formula & system & method & remark & piezoelectric modulus e31 [C/m²] & piezoelectric modulus e32 [C/m²] & piezoelectric modulus e15 [C/m²] & piezoelectric modulus e24 [C/m²] \\
\hline
polar orthorhombic ZrO2 (space group Pca2_1) with 3.12% of the cations replaced by V and 1.56% of the anions replaced by N & zero external stress, one Zr31VO63N SQS supercell, one domain, index 1 for the long axis and 3 for the polar axis, pointing along P relative to fluorite & DFT-PBEsol & not checked against measurements & -2.00 & -2.05 & -0.36 & 0.75 \\
Hf0.25Zr0.75O2 (polar orthorhombic Pca2₁) doped with Al on 12.5% of the cation sublattice and charge-balanced by vacancies on 3.12% of O sites & zero external stress, one Zr21Hf7Al4O62 SQS supercell, one domain, index 1 for the long axis and 3 for the polar axis, pointing along P relative to fluorite & DFT-PBEsol & not checked against measurements; a more distorted form of the stress-free polar phase is lower & -1.87 & -2.17 & -0.08 & 0.63 \\